{"formula": "complex of MoH(CH₂CHCH₂)₃ with AlH₂(CH₂CHCH₂) formed when Mo(CH₂CHCH₂)₄ and AlH₃ exchange ligands in the gas phase", "case": "S = 0", "xc": "PW6B95-D3(BJ)//ωB97X-D3(BJ)", "remark": "not checked against measurements", "H_rel (298 K, separated reactants as zero) [kJ/mol]": -139.8}
{"formula": "complex of In(CH₃)₃ with Al(CH₃)₂F formed when In(CH₃)₂F and Al(CH₃)₃ exchange ligands in the gas phase", "case": "S = 0", "xc": "r²SCAN-D4//ωB97X-D3(BJ)", "remark": "not checked against measurements", "H_rel (298 K, separated reactants as zero) [kJ/mol]": -166.5}
{"formula": "the reactant complex of the gas-phase abstraction IrH(CO)4 + O → Ir(CO)4 + OH", "case": "triplet", "xc": "ωB97M-V//ωB97X-D3(BJ)", "remark": "not checked against measurements; strong spin-orbit coupling is left out", "H_rel (298 K, separated reactants as zero) [kJ/mol]": -25.7}
{"formula": "entrance-channel complex of the gas-phase WOF₄ + SiH₂I₂ → WOF₃I + SiH₂FI exchange reaction", "case": "S = 0", "xc": "ωB97M-V//ωB97X-D3(BJ)", "remark": "not checked against measurements", "H_rel (298 K, separated reactants as zero) [kJ/mol]": -26.4}
{"formula": "the reactant complex of the gas-phase abstraction Ta(CH3)3Cl2 + CH3 → Ta(CH2)(CH3)2Cl2 + CH4", "case": "doublet", "xc": "PW6B95-D3(BJ)//ωB97X-D3(BJ)", "remark": "not checked against measurements", "H_rel (298 K, separated reactants as zero) [kJ/mol]": -3.4}
{"formula": "reactant complex of the gas-phase oxidative addition CuCp + CH3CH2I → Cu(C2H5)CpI", "case": "S = 0", "xc": "PBE0-D3(BJ)//ωB97X-D3(BJ)", "remark": "not checked against measurements", "H_rel (298 K, separated reactants as zero) [kJ/mol]": -115.9}
{"formula": "product complex of the gas-phase ligand exchange Nb(N(CH3)2)5 + Al(CH3)3 → Nb(N(CH3)2)4(CH3) + Al(N(CH3)2)(CH3)2", "case": "S = 0", "xc": "PBE0-D3(BJ)//ωB97X-D3(BJ)", "remark": "not checked against measurements", "H_rel (298 K, separated reactants as zero) [kJ/mol]": -76.3}
{"formula": "reactant complex of the gas-phase ligand exchange BHBr2 + BH3 → BH2Br + BH2Br", "case": "S = 0", "xc": "PW6B95-D3(BJ)//ωB97X-D3(BJ)", "remark": "not checked against measurements", "H_rel (298 K, separated reactants as zero) [kJ/mol]": -111.6}
{"formula": "the product complex of the gas-phase ligand exchange WO2Cl2 + Al(C2H5)3 → WO2(C2H5)Cl + Al(C2H5)2Cl", "case": "singlet", "xc": "PW6B95-D3(BJ)//ωB97X-D3(BJ)", "remark": "not checked against measurements", "H_rel (298 K, separated reactants as zero) [kJ/mol]": -196.8}
{"formula": "reactant complex of the gas-phase abstraction Ni(tmeda)Cl2 + Cl → Ni(CH3N(CH2)CH2CH2N(CH3)CH3)Cl2 + HCl", "case": "doublet; tmeda: tetramethylethylenediamine", "xc": "PW6B95-D3(BJ)//ωB97X-D3(BJ)", "remark": "not checked against measurements; spin-contaminated", "H_rel (298 K, separated reactants as zero) [kJ/mol]": -96.2}
{"formula": "the product complex of the gas-phase protolysis Rh(CH2CHCH2)(CO)2 + CH3SH → Rh(CH3S)(CO)2 + CH3CHCH2", "case": "singlet", "xc": "ωB97M-V//ωB97X-D3(BJ)", "remark": "not checked against measurements", "H_rel (298 K, separated reactants as zero) [kJ/mol]": -54.2}
{"formula": "complex of Hf(CH₃)₃F with Al(CH₃)₂F formed when Hf(CH₃)₂F₂ and Al(CH₃)₃ exchange ligands in the gas phase", "case": "S = 0", "xc": "r²SCAN-D4//ωB97X-D3(BJ)", "remark": "not checked against measurements", "H_rel (298 K, separated reactants as zero) [kJ/mol]": -78.6}
{"formula": "reactant complex (RC) of the protolysis SiH₂I₂(g) + HN(CH₃)₂(g) → SiH₂IN(CH₃)₂(g) + HI(g)", "case": "S = 0", "xc": "r²SCAN-D4//ωB97X-D3(BJ)", "remark": "not checked against measurements", "H_rel (298 K, separated reactants as zero) [kJ/mol]": -33.2}
{"formula": "product complex of the gas-phase ligand exchange SiH3N(CH3)2 + Ga(CH3)3 → SiH2(CH3)(N(CH3)2) + GaH(CH3)2", "case": "S = 0", "xc": "PBE0-D3(BJ)//ωB97X-D3(BJ)", "remark": "not checked against measurements", "H_rel (298 K, separated reactants as zero) [kJ/mol]": -91.1}
{"formula": "the product complex of the gas-phase protolysis Sn(N(CH3)2)4 + HCOOH → Sn(N(CH3)2)3(HCOO) + HN(CH3)2", "case": "singlet", "xc": "PBE0-D3(BJ)//ωB97X-D3(BJ)", "remark": "not checked against measurements", "H_rel (298 K, separated reactants as zero) [kJ/mol]": -104.3}
{"formula": "the product complex of the gas-phase ligand exchange ZrF4 + TiCl4 → ZrClF3 + TiCl3F", "case": "singlet", "xc": "PW6B95-D3(BJ)//ωB97X-D3(BJ)", "remark": "not checked against measurements", "H_rel (298 K, separated reactants as zero) [kJ/mol]": -50.9}
{"formula": "product complex of the gas-phase protolysis NbCp(CO)4 + HCOOH → Nb(HCOO)(CO)4 + CpH", "case": "S = 0", "xc": "ωB97M-V//ωB97X-D3(BJ)", "remark": "not checked against measurements", "H_rel (298 K, separated reactants as zero) [kJ/mol]": 85.0}
{"formula": "reactant complex (RC) of the protolysis WO(OH)₃F(g) + H₂O(g) → WO(OH)₄(g) + HF(g)", "case": "S = 0", "xc": "PW6B95-D3(BJ)//ωB97X-D3(BJ)", "remark": "not checked against measurements", "H_rel (298 K, separated reactants as zero) [kJ/mol]": -45.1}
{"formula": "the reactant complex of the gas-phase protolysis Sc(Me-amd)Cp2 + HCl → Sc(Me-amd)CpCl + CpH", "case": "singlet; Me-amd: N,N'-dimethylacetamidinate", "xc": "PBE0-D3(BJ)//ωB97X-D3(BJ)", "remark": "not checked against measurements", "H_rel (298 K, separated reactants as zero) [kJ/mol]": -39.3}
{"formula": "an intermediate of the gas-phase ligand exchange Ga(C2H5)3 + In(CH3)3 → Ga(C2H5)2(CH3) + In(C2H5)(CH3)2", "case": "singlet, with both the old and the new bonds, off the path", "xc": "r²SCAN-D4//ωB97X-D3(BJ)", "remark": "not checked against measurements", "H_rel (298 K, separated reactants as zero) [kJ/mol]": -36.9}
{"formula": "entrance-channel complex of the gas-phase TaH(CH₃)₂Cl₂ + AlH₃ → TaH₂(CH₃)Cl₂ + AlH₂(CH₃) exchange reaction", "case": "S = 0", "xc": "ωB97M-V//ωB97X-D3(BJ)", "remark": "not checked against measurements", "H_rel (298 K, separated reactants as zero) [kJ/mol]": -108.1}
{"formula": "initial complex formed between RhCl₃ and H₂S in the gas phase before the oxidative-addition step that yields RhH(SH)Cl₃", "case": "S = 0", "xc": "r²SCAN-D4//ωB97X-D3(BJ)", "remark": "not checked against measurements; a ground state's spin is unsure", "H_rel (298 K, separated reactants as zero) [kJ/mol]": -110.0}
{"formula": "reactant complex (RC) of the protolysis WOCl₄(g) + CH₃SH(g) → WO(CH₃S)Cl₃(g) + HCl(g)", "case": "S = 0", "xc": "r²SCAN-D4//ωB97X-D3(BJ)", "remark": "not checked against measurements", "H_rel (298 K, separated reactants as zero) [kJ/mol]": -53.6}
{"formula": "entrance-channel complex of the gas-phase Al(CH₃)₂Cl + SnCl₄ → Al(CH₃)Cl₂ + Sn(CH₃)Cl₃ exchange reaction", "case": "S = 0", "xc": "r²SCAN-D4//ωB97X-D3(BJ)", "remark": "not checked against measurements", "H_rel (298 K, separated reactants as zero) [kJ/mol]": -40.2}